First-principles data

Pb4SnS5 (space group R-3m) by DFT-PBEsol => E_f -0.53 eV atom⁻¹
MnAl₂Ge (space group Cmcm) by PET-OMat-S (machine-learned potential) => E_f -0.16 eV atom⁻¹
Sn6Ge7Pb3 (space group Pm) by DFT-r2SCAN => E_f 0.16 eV atom⁻¹
In₃Al₄P₄Sb₃ (space group R3m) by DFT-PBEsol => E_f -0.18 eV atom⁻¹